First-principles data

r2SCAN+U run on V(PO4)F (C2/c) finished: shear modulus G = 57.6 GPa, Young's modulus E = 140 GPa, lateral contraction ratio ν = 0.21, mass per unit volume = 3.38 g/cc, bulk modulus of elasticity = 58.8 GPa, universal anisotropic index = 3.2
r2SCAN meta-GGA run on ZnBe3Se4 (P-43m) finished: Bader volume averaged over Zn sites = 13.7 Å3, Bader volume averaged over Be sites = 2.4 Å3, Bader volume averaged over Se sites = 31.8 Å3
r2SCAN meta-GGA run on BaIn (Cmcm) finished: ε_2^inter(3 eV) = 12, ε_2^inter(5 eV) = 3.0
r2SCAN meta-GGA run on V5WSi2 (P-4m2) finished: minimum V–V interatomic distance = 2.32 angstrom, minimum vanadium–tungsten bond distance d_min = 2.40 angstrom, minimum vanadium–silicon bond distance d_min = 2.61 angstrom
r2SCAN+rVV10 run on VTe3 (P2_1/c) finished: total magnetic moment per atom = 0.00 Bohr magnetons per atom
r2SCAN meta-GGA run on Ca5Ga2P6 (Pbam) finished: theoretical smallest direct band-gap energy E_g,dir = 0.54 eV
r2SCAN meta-GGA run on Zr3Pt2In3 (P-62m) finished: CIELAB lightness L* = 79, a* (CIELAB colour) = 1, b* coordinate in CIELAB colour space = 2, chroma C* = 3
r2SCAN meta-GGA run on MnRuRhSn (F-43m) finished: ω_p = 3.97 eV, r.m.s. Fermi speed = 4.20 ×10⁵ m/s, ρ_0λ product = 13.9 ×10⁻¹⁶ Ω m²